Simulation summary

According to HSE06, the (110) surface of TaMo8 (I4/mmm) (20.0 Å film) has a theoretical E_gap of 0.00 eV.

According to r2SCAN, CuY5Te4 (I4/m) has a cell parameter a of 9.648 angstrom and a cell parameter along the c axis of 6.114 angstrom.

According to r2SCAN, a V_Ga⁰ center in GaZn2Sc (P4/mmm) (32-atom supercell, referenced to the pure elements) has an energy of formation of 1.80 eV.

According to HISS, LuRb3F6 (C2/m) has a theoretical minimum direct band gap of 8.931 eV.

According to LDA, the CoGe2 (101) surface (I4/mcm) (film thickness 3.8 Å) (remark: doubtful: it includes the strain energy of another functional's geometry) has a γ_surf of 1.32 J/m2.

According to PBEsol, a Ge_Ga center in GaLaOSe2 (Pca2_1) (1 out of 8) (remark: doubtful: the moment doesn't fit the electron count, so bands are partly filled on this k-mesh) has a net magnetic moment of the simulation cell (spin only) of 0.777 μ_B and a maximum spin magnetic moment on a single atom of 0.123 μ_B.

At the SevenNet-l3i5 (machine-learned potential) level, VTaGe (P-62m) shows an elastic stiffness constant C44 of 74.63 GPa, a Poisson's ratio (Voigt–Reuss–Hill average) of 0.357, a longitudinal sound velocity v_l (polycrystalline) of 4.636 km/s, a S-wave velocity of the polycrystalline material of 2.188 km/s and a Θ_D (elastic) of 295.1 K.

At the r2SCAN level, Sr4Pb4S4TeSe3 (R3m) shows a directionally averaged hole effective mass (harmonic mean) of 0.414 m0 and an energy relative to the composition-weighted average of SrPbSSe and SrPbSTe in their R3m forms of 9.739 meV/atom.

According to HSE12s, a V_La⁰ center in Ru2LaSrSi2 (P4mm) (24-atom supercell) has a DOS near E_F (about ±0.4 eV) of 0.386 states/eV per atom.

According to MS1, a Ni_Te center in TeO2 (P2_12_12_1) (x_Ni = 25%) has a net magnetic moment of the simulation cell (spin only) of 2 μ_B and a maximum spin magnetic moment on a single atom of 1.671 μ_B.

At the PBEsol level, ordered Sr0.75Ca0.25PdP (Pmm2) shows a S-wave velocity of the polycrystalline material of 2.508 km/s and a Θ_D (elastic) of 303.1 K.

According to LDA, RhSb3S8 (R-3m) (remark: doubtful: it includes the strain energy of another functional's geometry) has an E_form of -0.36 eV per atom.

According to PBEsol, TaHf2Ge2 (P4/mbm) (remark: without LO-TO splitting) has a highest optical phonon frequency at Γ of 280 cm⁻¹.

At the r2SCAN level, MnAgBr3 (C2/m) shows a cell volume per atom of 27.3 Å³/atom.

According to HSE06, the (100) surface of TiTaCu (P4/nmm) (4.8 Å film) has a work function φ of 3.61 eV.

At the SevenNet-0 (machine-learned potential) level, the RuRe3 (100) surface (Imm2) (film thickness 8.2 Å) shows a γ_surf of 3.07 J/m2.

According to optB88-vdW, the (110) surface of ScZrRuIr (F-43m) (11.4 Å film) has a DOS near E_F (about ±0.2 eV) of 0.721 states/eV per atom.

At the LDA level, a Cd_Mn center in AlB2-type MnB2 (1 out of 8) (remark: doubtful: it includes the strain energy of another functional's geometry) shows a substitution energy of 6.13 eV.

At the r²SCAN+rVV10 level, Zn2Sc6CS (C2/m) shows a DOS near E_F (about ±0.4 eV) of 0.790 states/eV per atom.

According to HSE12, the Cu3Au2 (0001) surface (R-3m) (film thickness 7.1 Å) has a theoretical E_gap of 0.00 eV.

According to HSE06, the ordered Mg0.5Zn0.5S (010) surface (Pmc2_1) (film thickness 13.5 Å) has a theoretical minimum direct band gap of 3.830 eV.

According to PBEsol, the (010) surface of GeSi3C3Sn (Amm2) (17.2 Å film) has a work function φ of 4.90 eV.

At the TM level, NiHf2AsP (P6_3/mmc) shows a DOS near E_F (about ±0.4 eV) of 0.260 states/eV per atom.

At the TASK level, a 2D sheet of Sn2ZrS5Se (Cm) (1 layer thick) shows an electron affinity (EA) of 5.27 eV.